Calculated properties

## ordered LiTa0.5Nb0.5O3 (space group R3, #146), neutral Li vacancy (site 2 of 2), 40-atom cell, from the pure elements
vdW-DF-C09 results
remark: doubtful: it includes the strain energy of another functional's geometry
E_f: 5.30 eV

## Hf3Ti3N4O6 (space group Amm2), neutral Hf-on-Ti antisite (next to 3 N and 3 O), 48-atom cell, from the pure elements
r2SCAN+D3(BJ)-ATM results
remark: doubtful: it includes the strain energy of another functional's geometry
E_f: -1.13 eV